Calculated properties

At the RPBE on r2SCAN geometries level, Y interstitial in a-Hf41Si11N48 (relaxed from the largest voids, mean over sites) (remark: not checked against measurements; a learned potential made the glass) shows a solution energy referenced to bulk Y of 0.05 eV.

According to rev-vdW-DF2 on r2SCAN+rVV10 geometries, one He atom in amorphous GeSe network (at one cell's lowest site, centred 3.37 Å from the nearest atom of the undisturbed glass, closest contact He to Se 3.42 Å) (remark: not checked against measurements; a learned potential made the glass) has a binding energy of the dissolved species in the host (free gas as zero, negative if bound) of -0.03 eV.

According to rev-vdW-DF2 on r2SCAN+rVV10 geometries, one HCl molecule in non-crystalline SiO2 of normal mass density from a bond-switching simulation (at one cell's lowest site, centred 3.18 Å from the nearest atom of the undisturbed glass, closest contact H to O 1.93 Å) (remark: not checked against measurements; the glass is a bond-switching model) has a binding energy of the dissolved species in the host (free gas as zero, negative if bound) of -0.39 eV.

At the PBEsol on rescaled r2SCAN geometries level, an oxygen interstitial defect in Ti2AlN (space group P6_3/mmc) (most stable site, O next to 3 Al and 2 Ti, O taken from O2 gas) (remark: not checked against measurements) shows a solution energy without ZPE correction of -3.61 eV and a zero-point-corrected dissolution energy (zero-point term from r²SCAN) of -3.57 eV.

According to RPBE on r2SCAN geometries, Bi on N's site in Mo2N (space group I41/amd) (remark: not checked against measurements; the host's order may not be its lowest; the perfect host can distort, which makes this less sure) has a solution energy of Bi relative to bulk Bi and N2 of 9.54 eV.

According to PBEsol on r2SCAN geometries, Co interstitial in a-ZrO2 (charge +2, Fermi level at mid-gap, mean over cells' lowest sites) (remark: not checked against measurements; a learned potential made the glass) has a solution energy referenced to bulk Co of 0.69 eV and an E_sol vs. isolated Co atom of -5.13 eV.

According to PBEsol on r2SCAN geometries, nickel incorporated on the aluminum sublattice in IrAl (space group Pm-3m) (remark: not checked against measurements; may not be converged with the cell's size) has a Ni impurity formation energy, referenced to bulk Ni and bulk Al of 1.45 eV.

At the optB86b-vdW on r2SCAN geometries level, copper incorporated on the tantalum sublattice in tantalum nitride (space group P-62m) (the lowest of the inequivalent sites, rich limits set by the pure elements or spontaneous vacancies, ignoring other compounds) (remark: not checked against measurements; may not be converged with the cell's size) shows a solution energy of Cu under Ta-rich conditions, relative to bulk Cu of 3.37 eV and a solution energy of Cu under N-rich conditions, relative to bulk Cu of 0.69 eV.

At the r2SCAN+rVV10 on rescaled r2SCAN geometries level, a chlorine interstitial defect in pentatitanium trisilicide (space group P6_3/mcm) (most stable site, Cl next to 6 Ti, Cl taken from Cl2 gas) (remark: not checked against measurements) shows a solution energy without ZPE correction of -1.98 eV and a zero-point-corrected dissolution energy (zero-point term from r²SCAN) of -1.94 eV.

At the DD-PBE0 on r2SCAN geometries level, an extra Co atom in amorphous Ge2As3Se5 (charge +1, Fermi level at mid-gap, mean over cells' lowest sites) (remark: not checked against measurements; a learned potential made the glass; the guest binds to a flaw of the glass in some cells) shows an E_sol vs. isolated Co atom of -3.97 eV.

According to PBEsol on r2SCAN geometries, Mo interstitial in a-TeO2 (charge +2, Fermi level at mid-gap, mean over cells' lowest sites) (remark: not checked against measurements; a learned potential made the glass) has a solution energy referenced to bulk Mo of -1.48 eV and an E_sol vs. isolated Mo atom of -8.60 eV.

At the r2SCAN+rVV10 on r2SCAN geometries level, Mn interstitial in a-Si3N4 (charge +2, Fermi level at mid-gap, mean over cells' lowest sites) (remark: not checked against measurements; a learned potential made the glass; the guest binds to a flaw of the glass in some cells; the glass settled further in some cells) shows a solution energy referenced to bulk Mn of 0.58 eV and an E_sol vs. isolated Mn atom of -2.87 eV.

At the PBEsol on r2SCAN geometries level, Mg interstitial in a-Y2O3 (charge +2, Fermi level at mid-gap, mean over cells' lowest sites) (remark: not checked against measurements; a learned potential made the glass) shows a solution energy referenced to bulk Mg of -2.78 eV and an E_sol vs. isolated Mg atom of -4.50 eV.

According to PBEsol on r2SCAN geometries, interstitial Ti in Ni2Si (space group Pnma) (remark: not checked against measurements; it pushes an atom of Ni off its site) has a solution energy of Ti relative to bulk Ti of 3.07 eV.

According to RPBE on r2SCAN geometries, Rh on Nb's site in NbN (space group P-6m2) (remark: not checked against measurements) has a Rh impurity formation energy, referenced to bulk Rh and bulk Nb of 3.48 eV.

According to PBEsol on r2SCAN geometries, Cu on Ni's site in Ni3Si (space group Pm-3m) (remark: not checked against measurements) has a Cu impurity formation energy, referenced to bulk Cu and bulk Ni of 0.44 eV.